methylated a-SiO2 slab modeling SiOCH, bearing 2.8 Si-CH3 groups and 1.4 OH groups per nm², reaction O-H* + SiH3(NiPr2) → O-SiH2(NiPr2)* + H2 (SiH3(NiPr2) = (diisopropylamino)silane), 1.45 nm² cell, gas at 10 Pa
functional: transition-state theory on r2SCAN+rVV10
remark: this method missed its lab check on sticking probabilities; one patch of a glass that a learned potential made; the slab may have a lower form; with estimated vibrations
log10 of the net rate per site in s⁻¹ at 150 °C, for this reaction in the absence of competing ones: -12.9
log10 of the net rate per site in s⁻¹ at 250 °C, for this reaction in the absence of competing ones: -11.0
log10 of the net rate per site in s⁻¹ at 350 °C, for this reaction in the absence of competing ones: -9.7
log10 of the net rate per site in s⁻¹ at 450 °C, for this reaction in the absence of competing ones: -8.7

amorphous Si3N4 with 4.3 NH2 and 4.3 NH per nm², reaction N-H* + Ge2H6 → N-GeH2(GeH3)* + H2, 1.16 nm² cell, gas at 10 Pa
functional: transition-state theory on HSE06-D3(BJ)//r2SCAN+rVV10
remark: r2SCAN+rVV10 missed its lab check on sticking probabilities; its edge-sharing tetrahedra may be unusually reactive; one patch of a glass that a learned potential made; the slab has a lower form; with estimated vibrations
log10 of the net rate per site in s⁻¹ at 150 °C, for this reaction in the absence of competing ones: -14.0
log10 of the net rate per site in s⁻¹ at 250 °C, for this reaction in the absence of competing ones: -11.2
log10 of the net rate per site in s⁻¹ at 350 °C, for this reaction in the absence of competing ones: -9.2
log10 of the net rate per site in s⁻¹ at 450 °C, for this reaction in the absence of competing ones: -7.8

bare Ru(0001), reaction CH3O3S* + H2 → MeSO3H + H* at a full inhibitor layer of methanesulfonic acid (bound by MeSO3H → CH3SO3* + ½ H2; 5.7 per nm²), 1.57 nm² cell, gas at 10 Pa
functional: transition-state theory on r2SCAN+rVV10
remark: this method missed its lab check on layers' densities and losses; a higher saddle may lie on the way; the loss may only thin the layer; the reference surface relaxed to a lower form
log10 of the net rate per site in s⁻¹ at 150 °C, for this reaction in the absence of competing ones: -16.4
log10 of the net rate per site in s⁻¹ at 250 °C, for this reaction in the absence of competing ones: -11.6
log10 of the net rate per site in s⁻¹ at 350 °C, for this reaction in the absence of competing ones: -8.3
log10 of the net rate per site in s⁻¹ at 450 °C, for this reaction in the absence of competing ones: -5.9

amorphous Al2O3 with 7.2 OH/nm², reaction SiMe3Cl → SiC3H9* + Cl* (SiMe3Cl = chlorotrimethylsilane), 1.11 nm² cell, gas at 10 Pa
functional: transition-state theory on optB88-vdW//r2SCAN+rVV10
remark: r2SCAN+rVV10 missed its lab check on sticking probabilities; one patch of a glass that a learned potential made; the product can fall back, so it assumes a further step that takes 1 s; the slab has a lower form; with estimated vibrations
log10 of the net rate per site in s⁻¹ at 150 °C, for this reaction in the absence of competing ones: -3.8
log10 of the net rate per site in s⁻¹ at 250 °C, for this reaction in the absence of competing ones: -5.8
log10 of the net rate per site in s⁻¹ at 350 °C, for this reaction in the absence of competing ones: -7.2
log10 of the net rate per site in s⁻¹ at 450 °C, for this reaction in the absence of competing ones: -8.2

bare W(110), reaction MoCl5 → MoCl4* + Cl* at a full inhibitor layer of trimethoxy(propyl)silane (bound by Si(nPr)(OMe)3 → SiC5H13O2* + CH2O* + ½ H2; 2.0 per nm²), less one molecule per cell,, 1.48 nm² cell, gas at 10 Pa
functional: transition-state theory on rev-vdW-DF2//r2SCAN+rVV10
remark: not checked against measurements; from a constrained structure, not a true saddle; its electronic state is in doubt; other bonds change too; the product can fall back, so it assumes a further step that takes 1 s; the reference layer relaxed to a lower form; with estimated vibrations
log10 of the net rate per site in s⁻¹ at 250 °C, for this reaction in the absence of competing ones: -0.3
log10 of the net rate per site in s⁻¹ at 400 °C, for this reaction in the absence of competing ones: 0.0
log10 of the net rate per site in s⁻¹ at 550 °C, for this reaction in the absence of competing ones: 0.2

amorphous HfO2 with 6.7 OH/nm², reaction O-[C3H9Si]* + Hf(NMe2)4 → O-Hf(NMe2)3* + [C3H9Si]NMe2 (Hf(NMe2)4 = tetrakis(dimethylamido)hafnium) at a full inhibitor layer of (dimethylamino)trimethylsilane (bound by SiMe3(NMe2) + H* → SiC3H9* + C2H7N; 2.5 per nm²), less one molecule per cell,, 1.19 nm² cell, gas at 10 Pa
functional: transition-state theory on rev-vdW-DF2//r2SCAN+rVV10
remark: not checked against measurements; from a constrained structure, not a true saddle; one patch of a glass that a learned potential made; other bonds change too; with estimated vibrations
log10 of the net rate per site in s⁻¹ at 150 °C, for this reaction in the absence of competing ones: -17.5
log10 of the net rate per site in s⁻¹ at 250 °C, for this reaction in the absence of competing ones: -15.6
log10 of the net rate per site in s⁻¹ at 350 °C, for this reaction in the absence of competing ones: -14.3